DFT results

Formula	Case	Functional	Remark	Log10 of the net rate per site in s⁻¹, ignoring competing reactions (150 °C)	Log10 of the net rate per site in s⁻¹, ignoring competing reactions (250 °C)	Log10 of the net rate per site in s⁻¹, ignoring competing reactions (350 °C)	Log10 of the net rate per site in s⁻¹, ignoring competing reactions (450 °C)
amorphous SiO<sub>2</sub> with 4.1×10¹⁴ OH/cm²	reaction Ru(C6H6)(chd) → Ru(C6H6)* + chd (with further changes of bonds; Ru(C6H6)(chd) = (benzene)(1,3-cyclohexadiene)ruthenium), supercell area 1.45 nm², p<sub>gas</sub> = 10 Pa	transition-state theory on ωB97M-V//r²SCAN+rVV10	r2SCAN+rVV10 missed its lab check on sticking probabilities; a lower path may exist; an upper limit; one patch of a glass that a learned potential made; other bonds change too; the adsorbed product is no minimum; the products lie above the transition state; the slab has a lower form	-9.2	-7.7	-6.6	-5.9